{"compound": "α-GeTe", "space_group": "R3m", "system": "Mg on Ge's site", "method": "HSE06", "d_min(Mg–Te), q = 0 [angstrom]": 2.87, "Mg dopant offset from the lattice site at q = 0 [angstrom]": 0.10}